DFT results

Calculations on C7H17NO2Si in P2_1, #4 with r2SCAN yield a band gap E_g neglecting spin-orbit coupling (r2SCAN) of 5.38 eV.
Calculations on ordered Ga0.25Al0.75As in P-43m, #215 with r2SCAN yield a band gap E_g neglecting spin-orbit coupling (r2SCAN) of 1.52 eV. As measured, Ga0.25Al0.75As (alloy, F-43m) has a band gap of 2.0 eV (300 K, indirect, Schottky barrier photoresponse).
Calculations on SbBO3 in C2/c, #15 with r2SCAN yield a band gap E_g neglecting spin-orbit coupling (r2SCAN) of 3.94 eV.
With r2SCAN, we obtain for scheelite hafnium germanate a band gap E_g neglecting spin-orbit coupling (r2SCAN) of 5.00 eV.
Calculations on Mg2SiTe4 in I-42m, #121 with r2SCAN yield a band gap E_g neglecting spin-orbit coupling (r2SCAN) of 1.85 eV.
With r2SCAN, we obtain for Na3NbO4 in P2/c a band gap E_g neglecting spin-orbit coupling (r2SCAN) of 4.44 eV.
Calculations on Sr3CdBr8 in C222, #21 with r2SCAN yield a band gap E_g neglecting spin-orbit coupling (r2SCAN) of 4.16 eV.
Calculations on C4H14CaN2O7 in P-1 with r2SCAN yield a band gap E_g neglecting spin-orbit coupling (r2SCAN) of 5.07 eV.
Calculations on Cs5PTe in P4/mmm, #123 with r2SCAN yield a band gap E_g neglecting spin-orbit coupling (r2SCAN) of 0.43 eV.
With r2SCAN, we obtain for Ba3MgGe2O8 in P-3m1, #164 a band gap E_g neglecting spin-orbit coupling (r2SCAN) of 4.84 eV.
With r2SCAN, we obtain for CsTlBr2 in R-3m, #166 a band gap E_g neglecting spin-orbit coupling (r2SCAN) of 3.58 eV.
Calculations on FrRb2Br3 in P-3m1, #164 with r2SCAN yield a band gap E_g neglecting spin-orbit coupling (r2SCAN) of 4.72 eV.
With r2SCAN, we obtain for RhSbS3 in P2_1/m, #11 a band gap E_g neglecting spin-orbit coupling (r2SCAN) of 0.09 eV.
Calculations on SrCuAs in P6_3/mmc, #194 with r2SCAN yield a band gap E_g neglecting spin-orbit coupling (r2SCAN) of 0.10 eV.
Calculations on RbYbSb in P4/nmm, #129 with r2SCAN yield a band gap E_g neglecting spin-orbit coupling (r2SCAN) of 0.22 eV.
Calculations on K3Tl3CdF8 in R-3m, #166 with r2SCAN yield a band gap E_g neglecting spin-orbit coupling (r2SCAN) of 4.12 eV.
Calculations on C5H5NO3SZn in P21/c with r2SCAN yield a band gap E_g neglecting spin-orbit coupling (r2SCAN) of 2.98 eV.
Calculations on La2ONAt in C2/m with r2SCAN yield a band gap E_g neglecting spin-orbit coupling (r2SCAN) of 2.56 eV.
Calculations on Rb2ZnGe in Cmcm, #63 with r2SCAN yield a band gap E_g neglecting spin-orbit coupling (r2SCAN) of 0.70 eV.
With r2SCAN, we obtain for Ag8Se2S in Cm, #8 a band gap E_g neglecting spin-orbit coupling (r2SCAN) of 0.25 eV.
Calculations on polonium dioxide in Fm-3m, #225 with r2SCAN yield a band gap E_g neglecting spin-orbit coupling (r2SCAN) of 1.95 eV.
With r2SCAN, we obtain for KMgZnCl5 in C2/c, #15 a band gap E_g neglecting spin-orbit coupling (r2SCAN) of 5.28 eV.
Calculations on LaScTe3 in Pnma, #62 with r2SCAN yield a band gap E_g neglecting spin-orbit coupling (r2SCAN) of 0.95 eV.
With r2SCAN, we obtain for HgC4N2H4Cl2 in Imma, #74 a band gap E_g neglecting spin-orbit coupling (r2SCAN) of 2.47 eV.
With r2SCAN, we obtain for Cs2CeI6 in Fm-3m a band gap E_g neglecting spin-orbit coupling (r2SCAN) of 0.92 eV.
Calculations on rock-salt cadmium sulphide with r2SCAN yield a band gap E_g neglecting spin-orbit coupling (r2SCAN) of 0.75 eV. Experiment gives CdS (P63mc) a band gap of 2.45 eV (298 K).
With r2SCAN, we obtain for NaLiSnSe2 in C2/m a band gap E_g neglecting spin-orbit coupling (r2SCAN) of 1.56 eV.
With r2SCAN, we obtain for PTO in R-3, #148 a band gap E_g neglecting spin-orbit coupling (r2SCAN) of 2.47 eV.
With r2SCAN, we obtain for Tl6MgI2Br6 in Fm-3m a band gap E_g neglecting spin-orbit coupling (r2SCAN) of 2.81 eV.
With r2SCAN, we obtain for C7H7ClCuNO2 in P21/c a band gap E_g neglecting spin-orbit coupling (r2SCAN) of 1.22 eV.
With r2SCAN, we obtain for BeSb2F12 in P1, #1 a band gap E_g neglecting spin-orbit coupling (r2SCAN) of 5.47 eV.
Calculations on Cs2RbScBi2 in Ibam, #72 with r2SCAN yield a band gap E_g neglecting spin-orbit coupling (r2SCAN) of 0.99 eV.